Compound & System & Theory & Shortest adsorbate–surface Si–Rh distance [Å] \\
\hline
SiI$_4$ on an otherwise clean Rh(111) surface & coverage 1.01 per nm², reacted: split into SiI (on Rh) and 3 × I (on Rh), 3 I-Si bonds opened & vdW-DF2 & 2.33 \\